Compound	Space group	System	Theory	Remark	Result
HfF4(100) with one added HfF4 unit	-	reaction Hf(acac)* + F* + Hacac(g) → Hf(acac)2* + HF(g) at the added Hf atom (originally bonded to 6 F), 1.52 nm² cell	RPBE//r2SCAN+rVV10	not checked against measurements	energy of reaction for ligand uptake 0.38 eV
monoclinic hafnium(IV) oxide	P21/c, #14	interstitial Ti (Ti_i), charge +4, atom: O with 1 Ti at 1.83 Å and 3 Hf at 2.22 to 2.26 Å, 1.8 Å from the defect	DFT (r2SCAN)	-	net Bader charge on O in the ground state -1.23 e; Bader charge difference Δq of O (defective minus pristine crystal) 0.06 e
H_i defect in amorphous In-Ga oxide, cation ratio In:Ga = 2:1	-	180-atom supercell, sample 1	HSE06 (relaxed in HSE06)	a learned potential made the glass; not checked against measurements; the RPA puts such levels lower in energy	position of the (+1/-1) defect level below the bottom of the conduction band (energetically most favourable site for each charge, hydride centres only at -1) -1.18 eV; (+1/-1) charge transition level below the conduction band minimum, between the most stable site of each charge state -0.74 eV
amorphous SiO2 with a surface Si-CH3 density of 4.1 nm⁻²	-	C atom (in C5H2F6O2; bonded to 3 F and C; one of 2 alike) of reacted hexafluoroacetylacetone (enol) (turned into C6H5F6O2 (with CH3 from the slab, on Si)), coverage = 0.69/nm2	PBEsol ΔSCF on r2SCAN+rVV10 geometries	its lab check passed, but had no case like this; one small patch, and a learned potential made the glass; other products may be lower	C 1s BE (vs. E_vac of the adsorbate-free surface, one-point calibration to experiment) 297.13 eV
elementary step CHCHCHCCCHO* + * → CCHCHCCCHO* + H* on Rh(211)	-	-	optB88-vdW//rev-vdW-DF2	not checked against measurements	ΔE of reaction with adsorbates at infinite separation -0.33 eV
HCO on the (321) surface of molybdenum	-	-	RPBE//rev-vdW-DF2	the same calculation in rev-vdW-DF2 missed its lab check	energy of formation from CH4(g), H2O(g) and H2(g) 0.89 eV
the gas-phase ligand exchange ZrCl4 + AlH(CH3)2 → ZrHCl3 + Al(CH3)2Cl	-	-	collision-limit rate theory on ωB97M-V//ωB97X-D3(BJ)	not checked against measurements; no saddle was found, and the real rate may be far lower	base-10 logarithm of an upper limit to the limiting high-pressure rate constant k∞ in cm³ molecule⁻¹ s⁻¹ at 100 °C -11.9; base-10 logarithm of an upper limit to the limiting high-pressure rate constant k∞ in cm³ molecule⁻¹ s⁻¹ at 200 °C -11.2; base-10 logarithm of an upper limit to the limiting high-pressure rate constant k∞ in cm³ molecule⁻¹ s⁻¹ at 300 °C -10.7; base-10 logarithm of an upper limit to the limiting high-pressure rate constant k∞ in cm³ molecule⁻¹ s⁻¹ at 400 °C -10.4
Si(100)-(2×1), with one H on each dimer atom, then modified (added HCl: 1.7 per nm²)	-	recoil ejection of SiH2 from the surface, kick along the outward normal to the group SiH2 as a whole, which has 2 Si-Si bonds to the surface and whose Si lies 1.82 Å below the highest atom, 1.18 nm² cell at 0 K	PBEsol on r2SCAN geometries	the same calculation in r2SCAN missed its lab check on differences between elements' cohesive energies	energy required to fully detach neutral SiH2 without re-optimisation of either fragment 5.08 eV
gaseous TaF2	-	name: tantalum difluoride	B2GP-PLYP-D3(BJ)//ωB97X-D3(BJ)	the doublet is spin-contaminated, so the true gap may differ much; a ground state's spin is unsure	doublet-state electronic energy with respect to the quartet state 0.11 eV
MgO (magnesium monoxide)	-	interstitial H neighboring B substituting for Mg (H_i–B_Mg), charge 0, C3v symmetry, local vibrational mode: the highest of 4, mainly a stretch of B-H	RPBE at r2SCAN's lattice	-	ν_harm 3005 cm-1
amorphous Al2O3 between Mo(110) electrodes with 6.2 more O per nm²	-	O atom (bonded to 2 Al at 1.70 to 1.85 Å and 1 Mg at 1.98 Å; bonded to the added Mg; 3.3 Å into the amorphous Al2O3 from the electrode's outer plane) at Mg on Al's site (2.5 Å into the amorphous Al2O3 from the electrode's outer plane) in a stack	PBEsol ΔSCF on r2SCAN geometries	atoms' shifts narrowly missed their lab check; one small model of the interface; the stack has a lower, rebuilt form; the shift's zero is unsure by a few tenths of an eV	shift in the oxygen 1s core-electron binding energy from its mean between 3 and 5.5 Å from the metal in defect-free amorphous Al2O3 -1.33 eV; initial-state contribution to the O 1s core-level shift relative to the average line 3 to 5.5 Å from the metal in defect-free amorphous Al2O3 -1.28 eV; final-state relaxation contribution to the O 1s BE shift relative to the average for atoms 3 to 5.5 Å from the metal in pristine amorphous Al2O3 -0.05 eV
the gas-phase dissociative electron attachment e⁻ + ZnEt(NEt2) → Zn(NEt2)⁻ + C2H5	-	-	PBE0-D3(BJ)//ωB97X-D3(BJ)	not checked against measurements	reaction threshold energy from thermochemistry at 0 K 1.64 eV
BN (boron nitride)	F-43m, #216	interstitial H neighboring C substituting for B (H_i–C_B), charge 0, atom: N with 1 H at 1.27 Å and 3 B at 1.47 Å, 1.3 Å from the defect	HSE06 ΔSCF on r2SCAN geometries	such values missed their lab check	N 1s core-level shift relative to the perfect crystal -2.38 eV
clean Ru(0001)	-	Si atom (in SiH; bonded to H, and to 3 Ru of the surface) of the adsorbed product of the step SiH3(NiPr2) → SiH3* + NiPr2*, coverage = 0.99/nm2	RPBE ΔSCF on r2SCAN+rVV10 geometries	its lab check passed, but had no case like this; the product may have lower forms	Si 2p3/2 BE (vs. EF, one-point calibration to experiment) 99.83 eV
amorphous Al2O3 surface bearing 7.2 OH groups per nm²	-	reaction O-H* + Mo(NtBu)2(NMe2)2 → O-Mo(NtBu)2(NMe2)* + HNMe2 (Mo(NtBu)2(NMe2)2 = bis(tert-butylimido)bis(dimethylamido)molybdenum) at a full inhibitor layer of ethanol (bound by EtOH + OH* → C2H5O* + H2O; 5.4 per nm²), supercell area of 1.11 nm²	r2SCAN+rVV10	not checked against measurements; a surface atom is drawn up, over an unknown barrier; an unconfirmed saddle; one patch of a glass that a learned potential made; the slab has a lower form	transition-state energy relative to the separated reactants 1.88 eV; ΔETS, inhibited minus uninhibited surface, each at its best site 3.07 eV
V_O near the a-HfO2/a-InGa3Zn2O8 interface	-	at a depth of 2.5 Å in amorphous InGa3Zn2O8 from interface 1, with 2 Ga and 1 In nearest neighbors	DFT (r2SCAN)	one site in one model; shallow levels aren't counted; includes a wider rearrangement of the stack; a lower structure may be missing	charge state stable throughout the band gap of amorphous InGa3Zn2O8 2 e